{"compound": "B2 N3 Ni2 Tb3", "space_group": "#139", "method": "r²SCAN", "mass density [g/cc]": 8.99, "decomposition energy ΔEd (compound minus competing phases) [meV/atom]": -5, "electronic density of states at the Fermi level N(EF) [per eV per atom]": 0.27}